Task: estimate the r²SCAN+rVV10 result for bis(cyclopentadienyl)dimethylhafnium adsorbed on clean (110) surface of tungsten (1.13 nm² cell) (remark: the adsorbed molecule has a nearly broken bond).
Answer: molecular adsorption energy (negative if bound) -4.41 eV